Computed values

r²SCAN gives CaAg2GeS4 [I-42m] a ∂Eg/∂p of 5.6 meV/GPa, a calculated ∂Eg/∂(ln V) of -0.29 eV, a calculated aV (lowest direct gap) of 2.23 eV and a bulk modulus of 52.0 GPa.
r²SCAN gives 6H-LiBa3Ir2O9 a ∂Eg/∂p of 4.6 meV/GPa, a calculated ∂Eg/∂(ln V) of -0.41 eV, a calculated aV (lowest direct gap) of 0.08 eV, a relative change in magnetic moment per unit volumetric strain, (dM/M)/(dV/V) of 0.31 and a bulk modulus of 89.1 GPa.